## CuRhAl3 (P3m1, #156)
LAK results
DOS within ~0.4 eV of EF: 0.220 states/eV per atom

## PtPdSi (Pnma), Ni substituting for Pd, 1 in 8
r²SCAN+rVV10 results
DOS within ~0.4 eV of EF: 0.189 states/eV per atom

## Sc2SiTe (R-3m, #166)
HSE06 results
DOS within ~0.4 eV of EF: 0.129 states/eV per atom

## Hf4ZrS8Te2 (P3m1, #156), neutral tellurium vacancy defect (Vac_{Te}) (next to 3 Zr), 45 atoms/cell
rVV10 results
DOS within ~0.4 eV of EF: 0.316 states/eV per atom

## YPt4GaAl2 (R-3m), neutral Al-on-Ga antisite, 32-atom cell
HSE06 results
DOS within ~0.4 eV of EF: 0.206 states/eV per atom

## Nb3V2CN4 (P3m1, #156), bismuth replacing niobium (Bi_{Nb}) (site 1 of 3), site fraction 1/12
r2SCAN results
DOS within ~0.4 eV of EF: 0.374 states/eV per atom

## Nb2TaMo5W (Cm, #8)
r²SCAN+D3(BJ) results
DOS within ~0.4 eV of EF: 0.496 states/eV per atom

## NbSnPtS6 (P3m1, #156), tantalum replacing platinum (Ta_{Pt}), site fraction 1/4
r²SCAN+rVV10 results
DOS within ~0.4 eV of EF: 0.335 states/eV per atom

## Y9In3O2 (P-3m1, #164), neutral oxygen vacancy defect (Vac_{O}), 28 atoms/cell
r2SCAN results
DOS within ~0.4 eV of EF: 0.873 states/eV per atom

## MgPd3Au12 (P4/mmm, #123), platinum replacing palladium (Pt_{Pd}) (site 2 of 2), site fraction 1/6
PBEsol results
DOS within ~0.4 eV of EF: 0.339 states/eV per atom

## V3Al (Pm-3n), As substituting for Al, 1 in 8
r²SCAN+rVV10 results
DOS within ~0.4 eV of EF: 1.205 states/eV per atom
spin polarization ratio near the Fermi energy: -14.22 %
M_tot per cell: 11.55 Bohr magnetons
highest spin moment of any atom: 0.418 Bohr magnetons

## Y5Rh2Pd (Fmmm, #69), neutral nitrogen interstitial defect (N_{i}), 32 atoms/cell
r²SCAN+SOC results
DOS within ~0.4 eV of EF: 0.722 states/eV per atom

## CaPd3Al2 (P6/mmm, #191)
r2SCAN results
remark: doubtful
DOS within ~0.4 eV of EF: 0.267 states/eV per atom

## plutonium disilicide (PuSi2) (P6/mmm, #191)
HSE06 results
remark: not the ground state
DOS within ~0.4 eV of EF: 0.426 states/eV per atom
spin polarization ratio near the Fermi energy: 23.36 %
highest spin moment of any atom: 5.064 Bohr magnetons

## In3Se4 (R-3m, #166)
LDA results
DOS within ~0.4 eV of EF: 0.183 states/eV per atom

## Ti5AuIn4 (P4/mmm, #123), neutral indium-on-titanium antisite defect (In_{Ti}) (site 2 of 3), 40 atoms/cell
r2SCAN results
DOS within ~0.4 eV of EF: 0.793 states/eV per atom

## HfNb5Mn4Ru2 (I4mm, #107), distant pair
WC results
DOS within ~0.4 eV of EF: 0.653 states/eV per atom

## MgAuSb (I-4m2, #119), tellurium replacing antimony (Te_{Sb}), (001)-oriented, in-plane biaxial strain of -2%, 1 of 8 sites doped
PBEsol results
DOS within ~0.4 eV of EF: 0.230 states/eV per atom

## rock-salt HfC (Fm-3m), Li substituting for Hf, 1 in 16
LDA results
DOS within ~0.4 eV of EF: 0.257 states/eV per atom

## L12 PdCu3 (Pm-3m, #221), niobium replacing copper (Nb_{Cu}), site fraction 1/24
PBEsol results
DOS within ~0.4 eV of EF: 0.331 states/eV per atom

## Ta8PdPt (P-1, #2)
SOGGA results
DOS within ~0.4 eV of EF: 0.805 states/eV per atom
Ta4Pt–Ta4Pd mixing energy (I4/m endmembers as reference): -1.770 meV/atom

## Fe3Ga (Pm-3n)
BEEF-vdW results
DOS within ~0.4 eV of EF: 0.668 states/eV per atom
spin polarization ratio near the Fermi energy: -17.12 %
highest spin moment of any atom: 2.228 Bohr magnetons
expt.: Fe3Ga (Fm-3m): ordered moment = 2.18 μB (for Fe, 298 K, site D)

## As10Te3 (R-3m, #166), neutral arsenic vacancy defect (Vac_{As}) (site 1 of 5), 52 atoms/cell
LDA results
DOS within ~0.4 eV of EF: 0.237 states/eV per atom

## Ge2C (I41/amd)
r²SCAN+rVV10 results
DOS within ~0.4 eV of EF: 0.122 states/eV per atom